Calculated properties

monoclinic KSiSrTe₃ in C2/m | PBEsol's harmonic phonons, and in part a learned potential's expansion of a structure that it relaxed and DFT didn't | zero-point shift of the gap -110 meV | shift of the gap at 300 K from the static crystal's -263 meV | change of the gap with temperature near 300 K -0.682 meV/K